gaseous [CdBr2]2 by PBE0-D3(BJ) => r_min(Cd–Br), centre to ligand 2.421 Å, longest cadmium-bromine distance from centre to ligand 2.617 Å, intrinsic atomic orbital partial charge on the central cadmium 1.30 e, Bader charge of the central Cd atom 1.00 e, M···M distance (M = central atom) 3.603 Å